Simulation summary

r2SCAN gives Ir3MnNp2 in R-3m, No. 166 a partial DOS of Np 6d states at E_F per eV and Np atom of 0.47, a partial DOS of Np 5f states at E_F per eV and Np atom of 0.92, a partial DOS of Mn 3d states at E_F per eV and Mn atom of 0.46 and a partial DOS of Ir 5d states at E_F per eV and Ir atom of 0.58.
r2SCAN predicts that C7Re2Sc5 in Cmmm, No. 65 has a ħω_p of 2.99 eV, a √⟨v_F²⟩ of 4.87 ×10⁵ m/s, a resistivity–mean free path product (ρλ) of 28.1 ×10⁻¹⁶ Ω m², a lowest plasma frequency ω_p of 1.20 eV, a maximum Drude plasma frequency of 3.94 eV and a best-axis ρλ of 16.7 ×10⁻¹⁶ Ω m².
r2SCAN predicts that GeMnNbRu in F-43m, No. 216 has a per-atom electron population of the occupied Nb(4d) states of 4.1, a band center ε_4d − E_F of occupied Nb states of -3.53 eV, a per-atom electron population of the occupied Mn(3d) states of 6.1, a band center ε_3d − E_F of occupied Mn states of -1.56 eV, a per-atom electron population of the occupied Ru(4d) states of 7.4 and a band center ε_4d − E_F of occupied Ru states of -3.33 eV.
r2SCAN+rVV10 gives PaOBr in R-3m an E above hull of 12 meV/atom, a cohesive energy of 6.39 eV atom⁻¹, a theoretical density of 8.14 g/cm³ and a SOC-corrected formation energy of -2.657 eV atom⁻¹.
r2SCAN+rVV10 predicts that S8Sb3Tl3Zr in R-3m, No. 166 has a bulk modulus B of 44 GPa.
r2SCAN+rVV10 gives Cl4K2Mg in I4/mmm, No. 139 an average partial charge on potassium by Bader partitioning of 0.88 e, an average partial charge on magnesium by Bader partitioning of 1.74 e and an average partial charge on chlorine by Bader partitioning of -0.87 e.
r2SCAN gives AlCuY2 in P4/mmm, No. 123 an unscreened Drude plasma frequency ħω_p of 3.82 eV, a lowest principal unscreened plasma frequency of 3.70 eV, a lowest-energy plasmon of 12.96 eV, a solar energy absorption of an opaque layer of 46 %, a VLT (10 nm film) of 24 % and an energy width ΔE of the hyperbolic window of 0.00 eV.
r2SCAN predicts that Na3MgIr2O6 in C2/m has a magnetic moment of 0.00 Bohr magnetons per atom.
r2SCAN+U shifted to the HSE06 gap predicts that F10Mn3 in P-1, No. 2 has a theoretical offset of the absorption onset above the band gap of 0.28 eV, a photon energy at which the direct absorption coefficient reaches 10 μm⁻¹ of 2.46 eV, a direct absorption coefficient at 589 nm of 3.7 per μm and an ideal PCE at 0.5 μm absorber thickness (direct transitions only) of 22.2 %.
r2SCAN+rVV10 gives C9H3Co2FO6 in C2/c, No. 15 a per-atom electron population of the occupied Co(3d) states of 7.2, a VBM-referenced center of mass of the occupied Co 3d partial DOS of -1.93 eV, a per-atom electron population of the occupied H(1s) states of 0.6, a VBM-referenced center of mass of the occupied H 1s partial DOS of -6.21 eV, a per-atom electron population of the occupied C(2p) states of 2.3 and a VBM-referenced center of mass of the occupied C 2p partial DOS of -5.70 eV.
r2SCAN gives AuIn2Zn in Amm2, No. 38 an energy width ΔE of the hyperbolic window of 0.00 eV and an avg. Im ε_inter for λ from 800 to 2500 nm of 51.
r2SCAN+U gives Cu2Fe3NbO24P6 in P1, No. 1 a K/G of 2.65, a v_l of 7.12 km s⁻¹, a sound velocity v_T (shear mode) of 3.57 km s⁻¹, an average elastic wave velocity v_m of 4.00 km s⁻¹, a θ_D of 517 K and a minimum lattice contribution to the thermal conductivity of 1.5 W/m-K.
r2SCAN predicts that Rh2GeP in P21/c has an unscreened Drude plasma frequency ħω_p of 2.85 eV, a lowest principal unscreened plasma frequency of 2.16 eV, a lowest-energy plasmon of 20.60 eV, a solar energy absorption of an opaque layer of 51 %, a VLT (10 nm film) of 19 % and an energy width ΔE of the hyperbolic window of 0.00 eV.
r2SCAN predicts that FPSrZn in P4/nmm, No. 129 has a V_zz at the Sr nucleus of 1.35 ×10²¹ V/m², a quadrupole asymmetry parameter for strontium of 0.00, a size of the Sr NMR quadrupolar coupling C_Q of 9.97 MHz, a Sr NQR frequency ν_NQR (highest line) of 1.66 MHz, a V_zz at the Zn nucleus of -0.57 ×10²¹ V/m² and a quadrupole asymmetry parameter for zinc of 0.00.
r2SCAN predicts that La3Si6N11 in P4bm has a hydrostatic pressure coefficient of the energy gap of 9.0 meV/GPa, a theoretical volume deformation potential of the band gap a_V of -1.45 eV, a theoretical volume deformation potential of the minimum direct band gap of -1.44 eV and an incompressibility K of 161 GPa.
r2SCAN+U gives Mo2O6TiV in R3, No. 146 a per-atom electron population of the occupied Ti(3d) states of 1.9, a VBM-referenced center of mass of the occupied Ti 3d partial DOS of -5.49 eV, a per-atom electron population of the occupied V(3d) states of 3.4, a VBM-referenced center of mass of the occupied V 3d partial DOS of -1.31 eV, a per-atom electron population of the occupied Mo(4d) states of 4.1 and a VBM-referenced center of mass of the occupied Mo 4d partial DOS of -3.69 eV.